Computed values

formula, method, shortest adsorbate-to-substrate Si–Mo bond distance [angstrom], shortest adsorbate-to-substrate H–Mo bond distance [angstrom], shortest adsorbate-to-substrate Br–Mo bond distance [angstrom], longest silicon-hydrogen bond length in the adsorbate [angstrom], internal Si-Br bond length of the adsorbate [angstrom]
SiH3Br adsorbed on Mo/Si-terminated tetragonal MoSi2(110), rev-vdW-DF2, 2.52, 1.81, 2.73, 1.77, 2.62